Calculated properties

| Formula | Space group | System | Method | Remark | Defect formation energy [eV] |
|---|---|---|---|---|---|
| Ca₂Au₃InAl₄ | P-4m2 | In(Au)⁰ (5-fold site), 30-atom simulation cell, with respect to the elemental phases | HSE06 hybrid DFT | doubtful: it includes the strain energy of another functional's geometry | 1.4 |
| LaZr₈ | I4/mmm | V(Zr)⁰ (next to 2 La and 10 Zr), supercell of 27 atoms, under zirconium-rich conditions | r2SCAN meta-GGA | - | 1.4 |
| Sc6InAlN8 | P-42m | neutral Sc vacancy (site 3 of 3), 32-atom cell, from the pure elements | r2SCAN meta-GGA | - | 11.2 |
| Hg₄SSeTe₂ | I-42m | V(Hg)⁰, 32-atom simulation cell, with respect to the elemental phases | DFT-LDA | doubtful: it includes the strain energy of another functional's geometry | 1.9 |
| Cd₃STe₂ | P3m1 | V(Cd)⁰ (site 4 of 6), 48-atom simulation cell, with respect to the elemental phases | r2SCAN meta-GGA | doubtful | 2.5 |
| LiSr₄Fe₃O₁₂ | Im-3m | V(O)⁰ (next to 1 Fe), 40-atom simulation cell, with respect to the elemental phases | HSE06 hybrid DFT | doubtful: it includes the strain energy of another functional's geometry | -1.8 |
| Bi2InSe4Cl | C2/m | neutral Bi vacancy, 24-atom cell, from the pure elements | MACE-MPA-0 (machine-learned potential) | - | 2.5 |
| CaZrIr₂ | P4/mmm | V(Ca)⁰, 32-atom simulation cell, with respect to the elemental phases | DFT-LDA | doubtful: it includes the strain energy of another functional's geometry | 3.8 |